Simulation summary

InPdCoZr (space group F4̄3m, cubic) / r2SCAN / unscreened intraband plasma energy 3.42 eV / lowest plasmon energy 13.67 eV / fraction of incident sunlight absorbed by an opaque specimen 50 % / T_lum (film thickness 10 nm) 27 % / average interband dielectric loss factor ε″ over the 800–2500 nm band 25
Sc5Rh4Pd (space group P4/mmm) / r2SCAN / unscreened intraband plasma energy 4.54 eV / unscreened plasma energy (minimum over polarisation directions) 3.83 eV / lowest plasmon energy 10.83 eV / localised surface plasmon Q factor (−ε_1/ε_2) for 633 nm light 0.55 / fraction of incident sunlight absorbed by an opaque specimen 40 % / T_lum (film thickness 10 nm) 48 %